Simulation summary

Formula; System; Theory; Remark; Onset of the O K-edge absorption (where the cross-section reaches 0.25 Mb) [eV]; Centroid of the O K-edge absorption (over 528 to 548 eV) [eV]; Peak energy of the O K-edge absorption (1st of 3 peaks) [eV]; Peak energy of the O K-edge absorption (2nd of 3 peaks) [eV]; Peak energy of the O K-edge absorption (3rd of 3 peaks) [eV]
amorphous oxide of In and Ga in the atomic ratio 1:5; O atom (neighbours Ga at 1.82 Å (which has 5 O), Ga at 1.89 Å (5 O), Ga at 1.92 Å (5 O)), quenched sample no. 7, free of defects, convolved with a 1 eV broadening function, energies calibrated on the observed peak of ZnO; r2SCAN with a full core hole; "such values missed their lab check; a learned potential made the glass"; 532.66; 539.71; 534.3; 538.5; 541.7